First-principles data

- monoclinic hafnium(IV) oxide, hydrogen interstitial next to calcium at the hafnium position, defect charge of -1: r2SCAN meta-GGA Bader effective charge of an individual Hf atom at a distance of 3.7 Å from the defect center 2.63 e, Bader effective charge of an individual Hf atom at a distance of 3.8 Å from the defect center 2.64 e